First-principles data

Task: estimate the HISS result for tetragonal AsCo$_{2}$SiY (I4mm, #107).
Answer: total magnetic moment per atom 0.32 μ_B/atom

Q: What does HSE06 hybrid DFT give for rhombohedral CsI$_{6}$InRb$_{2}$ (R3, #146)?
A: The electron band mass is 0.74 mₑ.